DFT results

Calculations on monoclinic (P21/c) Hf0.5Zr0.5O2 with Sb on 12.5% of the cation sites and compensating vacancies on 3.12% of the O sites (stress-free, one quasi-random Hf14Zr14Sb4O62 cell) with r2SCAN+rVV10 (remark: not checked against measurements) yield a tr(ε_∞)/3 of 4.96.

With r2SCAN+rVV10, we obtain for m-Hf0.5Zr0.5O2 (space group P21/c) with substitutional Y at 6.25% and Ge at 3.12% of cation sites plus charge-compensating vacancies at 1.56% of O sites (stress-free, one quasi-random Zr15Hf14Y2GeO63 cell) (remark: not checked against measurements) a tr(ε_∞)/3 of 4.63.

With LDA, we obtain for Cd-doped monoclinic ZrO2 (P21/c) with Cd on 3.12% of cation sites and charge-compensating vacancies on 1.56% of O sites (stress-free, one quasi-random Zr31CdO63 cell) (remark: not checked against measurements) a tr(ε_∞)/3 of 5.26.

With GGA-PBEsol, we obtain for tetragonal (P42/nmc) ZrO2 with La on 6.25% of the cation sites and compensating vacancies on 1.56% of the O sites (stress-free, one quasi-random Zr30La2O63 cell) (remark: not checked against measurements) a tr(ε_∞)/3 of 5.52.

With HSE, we obtain for Si+Ti co-substituted HfO2 with the tetragonal P42/nmc structure (cation-site fractions: 3.12% Si, 3.12% Ti) (stress-free, one quasi-random Hf30SiTiO64 cell) (remark: not checked against measurements; the tetragonal cell is distorted, and is tetragonal only on average) a tr(ε_∞)/3 of 4.43.

With LDA, we obtain for tetragonal P42/nmc HfO2 with Al substituting 12.5% of the cation sites and charge-compensating vacancies on 3.12% of the O sites (clamped to the polar phase's (111) plane at -2% biaxial strain, in its own lowest orientation, one quasi-random Hf28Al4O62 cell) (remark: not checked against measurements; the tetragonal cell is distorted, and is tetragonal only on average) a tr(ε_∞)/3 of 4.88.

With LDA, we obtain for polar orthorhombic (Pca21) Hf0.5Zr0.5O2 with Al on 6.25% of the cation sites and compensating vacancies on 1.56% of the O sites (stress-free, one quasi-random Hf15Zr15Al2O63 cell) (remark: not checked against measurements) a tr(ε_∞)/3 of 5.22.

With HSE, we obtain for polar orthorhombic (Pca21) HfO2 with In on 18.8% of the cation sites and compensating vacancies on 4.69% of the O sites (stress-free, one quasi-random Hf26In6O61 cell) (remark: not checked against measurements; the polar phase is strongly distorted) a tr(ε_∞)/3 of 4.32.

Calculations on polar o-ZrO2 co-doped on the cation sublattice with Gd (12.5%) and Nb (12.5%) (stress-free, one quasi-random Zr24Gd4Nb4O64 cell) with HSE (remark: not checked against measurements; the polar phase is strongly distorted) yield a tr(ε_∞)/3 of 4.66.

Calculations on polar o-Hf0.5Zr0.5O2 co-doped on the cation sublattice with Ca (6.25%) and Nb (12.5%) (stress-free, one quasi-random Hf13Zr13Nb4Ca2O64 cell) with LDA (remark: not checked against measurements) yield a tr(ε_∞)/3 of 5.49.

Calculations on tetragonal (P42/nmc) Hf0.5Zr0.5O2 doped with 6.25 at.% Ge (cation basis) (clamped to the polar phase's (111) plane at +3% biaxial strain, in its own lowest orientation, one quasi-random Hf15Zr15Ge2O64 cell) with r2SCAN+rVV10 (remark: not checked against measurements; the tetragonal cell is distorted, and is tetragonal only on average) yield a tr(ε_∞)/3 of 4.80.

With r2SCAN+rVV10, we obtain for monoclinic P21/c HfO2 co-doped with Al (6.25%) and V (6.25%) on the cation sublattice (stress-free, one quasi-random Hf28Al2V2O64 cell) (remark: not checked against measurements) a tr(ε_∞)/3 of 4.75.